Computed values

[optB88-vdW] monoclinic Fe2CoPt6Ni3 (#12) (remark: doubtful: it includes the strain energy of another functional's geometry): mixing energy relative to FePt2Ni and CoPt2Ni in the P4/mmm structure = 4.544 meV per atom